Crystal, Symmetry, System, Theory, Remark, Result
GaTaO4, Cmmm, at 600 K, DFT (r2SCAN), -, median free path ℓ of the phonons that carry heat 9.2 nm; thermal-conductivity-weighted median phonon group velocity 3.7 km/s; τ_median of heat-conducting phonons 2.3 ps
cesium mercury selenide (Cs2HgSe2), "Pbam, orthorhombic", n-type conduction, r2SCAN + spin-orbit coupling, -, "max. power factor/τ (Seebeck magnitude ≥ 100 μV/K, T = 300 K) 3.4 ×10¹⁰ W/(m K² s); max. power factor/τ (Seebeck magnitude ≥ 100 μV/K, T = 600 K) 14 ×10¹⁰ W/(m K² s)"
zinc platinocyanide, "P42/mcm, tetragonal", -, DFT (r2SCAN), without LO-TO splitting, highest optical phonon frequency at Γ 2293 cm-1
Ge2V2O7, "C2/c, monoclinic", 600 K, r2SCAN+U, -, a-axis lattice thermal conductivity of a single 100 nm grain 2.1 W/m-K; intragranular κ_lat along the b axis (grain size 100 nm) 2.4 W/m-K; κL along c in a single 100 nm grain 2.4 W/m-K